crystal & symmetry & method & remark & result \\
\hline
trigonal K$_{2}$PbSnP$_{2}$ & P3m1, trigonal & DFT (PBEsol) & - & harmonic average of the effective mass of holes over crystal directions 0.421 m0; Hill shear modulus 17.30 GPa; isotropic Young's modulus in the Voigt–Reuss–Hill (VRH) scheme 43.00 GPa; elastic stiffness c11 59.84 GPa; elastic stiffness c12 18.24 GPa \\
tetragonal Ca$_{3}$BiBrCl$_{2}$ & P4/mmm, tetragonal & r2SCAN+D4 & - & harmonic average of the effective mass of holes over crystal directions 0.355 m0 \\
triclinic LiAgAl$_{2}$Se$_{3}$Te & P1, triclinic & MN15-L & doubtful & harmonic average of the effective mass of holes over crystal directions 1.939 m0 \\
tetragonal Ti$_{2}$Si$_{3}$C$_{5}$ & I-4m2, tetragonal & r2SCAN meta-GGA & - & harmonic average of the effective mass of holes over crystal directions 0.669 m0 \\
monoclinic Li$_{6}$Au$_{2}$IBr$_{3}$ & C2, monoclinic & DFT-LDA & - & harmonic average of the effective mass of holes over crystal directions 0.811 m0 \\
monoclinic Cd$_{4}$Hg$_{2}$S$_{3}$Se$_{3}$ & Cm, monoclinic & HISS & - & harmonic average of the effective mass of holes over crystal directions 0.334 m0 \\
trigonal SnPbSi$_{2}$Se$_{6}$ & P312, trigonal & r2SCAN+rVV10 & doubtful: the gap is so narrow that the bands may be inverted & harmonic average of the effective mass of holes over crystal directions 1.124 m0 \\
monoclinic CdZn$_{3}$Se$_{2}$Te$_{2}$ & Pm, monoclinic & SOGGA & - & harmonic average of the effective mass of holes over crystal directions 0.182 m0 \\
monoclinic BaZrSiO$_{5}$ & C2/c, monoclinic & OFR2 & doubtful & harmonic average of the effective mass of holes over crystal directions 1.676 m0 \\
monoclinic Na$_{2}$In$_{4}$I$_{3}$Cl$_{3}$ & C2, monoclinic & r2SCAN meta-GGA & - & harmonic average of the effective mass of holes over crystal directions 0.617 m0; highest zone-center phonon frequency of the computed cell 217.5 cm⁻¹ \\
monoclinic ScGaO$_{3}$ & C2/m, monoclinic & DFT (PBEsol) & doubtful & harmonic average of the effective mass of holes over crystal directions 2.864 m0 \\
KLi2Sb & Amm2 & DFT-LDA & doubtful & harmonic average of the effective mass of holes over crystal directions 0.412 m0 \\
orthorhombic MgCu$_{2}$O$_{4}$ & Pmna, orthorhombic & r2SCAN meta-GGA & doubtful: two programs disagree under PBEsol & harmonic average of the effective mass of holes over crystal directions 1.586 m0 \\
tetragonal NaCu$_{2}$PSe$_{4}$ & I-42m, tetragonal & PBEsol+U & - & harmonic average of the effective mass of holes over crystal directions 0.766 m0 \\
orthorhombic MgSiO$_{3}$ & Pmma, orthorhombic & PBEsol+D3(BJ) & - & harmonic average of the effective mass of holes over crystal directions 1.998 m0 \\
MgZn3Se3Te & R3m & DFT-LDA & - & harmonic average of the effective mass of holes over crystal directions 0.246 m0 \\
orthorhombic Ba$_{3}$Zn$_{2}$O$_{5}$ & Immm, orthorhombic & PBEsol+D3(BJ) & doubtful: the gap is so narrow that the bands may be inverted & harmonic average of the effective mass of holes over crystal directions 1.720 m0 \\
Cd5STe3Se & P1 & r2SCAN meta-GGA & - & harmonic average of the effective mass of holes over crystal directions 0.251 m0; highest zone-center phonon frequency of the computed cell 254.9 cm⁻¹; ΔE$_{mix}$ vs. I-4 Cd$_{5}$STe$_{4}$ and I-4 Cd$_{5}$SSe$_{4}$ 4.493 meV atom⁻¹ \\
orthorhombic Rb$_{2}$CdO$_{2}$ & Ibam, orthorhombic & AM05 & doubtful & harmonic average of the effective mass of holes over crystal directions 2.596 m0 \\
rhombohedral ZnAlAsS & R3m, rhombohedral & MS-B86bl & - & harmonic average of the effective mass of holes over crystal directions 0.303 m0 \\
tetragonal InAl$_{2}$P$_{2}$As & I-4m2, tetragonal & SG4 & - & harmonic average of the effective mass of holes over crystal directions 0.246 m0; Hill shear modulus 37.49 GPa; isotropic Young's modulus in the Voigt–Reuss–Hill (VRH) scheme 96.69 GPa; elastic stiffness c11 135.2 GPa; elastic stiffness c12 35.62 GPa \\
rhombohedral Cd$_{3}$Zn$_{2}$Se$_{2}$Te$_{3}$ & R3m, rhombohedral & DFT (PBEsol) & - & harmonic average of the effective mass of holes over crystal directions 0.171 m0; Hill shear modulus 18.03 GPa; isotropic Young's modulus in the Voigt–Reuss–Hill (VRH) scheme 48.13 GPa; elastic stiffness c11 76.65 GPa; elastic stiffness c12 35.60 GPa \\
monoclinic In$_{3}$YSb$_{2}$Se$_{6}$ & Cm, monoclinic & rMS-RPBEl & - & harmonic average of the effective mass of holes over crystal directions 1.035 m0 \\
monoclinic Cd$_{3}$Sc$_{3}$P$_{3}$SeS$_{2}$ & Cm, monoclinic & DFT-LDA & doubtful & harmonic average of the effective mass of holes over crystal directions 1.691 m0 \\